Computed values

4H-SiC (P63mc, hexagonal), gold atom occupying a silicon lattice site, 4H polytype, charge -2, spin 1/2, on the hexagonal site of Si, about Cs symmetry, nucleus: Au with 4 C at 2.14 to 2.17 Å, part of the defect and with the most spin
functional: DFT-HSE06
spin-up minus spin-down electron count in the atom's Voronoi cell: 0.249 electrons
local s-channel spin population (PAW-sphere projection): -0.005 electrons
atomic p spin population ρp (PAW sphere): 0.075 electrons
atomic d spin population ρd (PAW sphere): 0.154 electrons

monoclinic HfO2, lanthanum–lutetium complex (La_Hf–Lu_Hf), charge -1, spin 1/2, about C1 symmetry, nucleus: Hf with 7 O at 2.01 to 2.32 Å, 2.07 Å from the atom with the most spin
functional: PBEsol on HSE06 geometries
remark: this charge is never the stable one
spin-up minus spin-down electron count in the atom's Voronoi cell: -0.010 electrons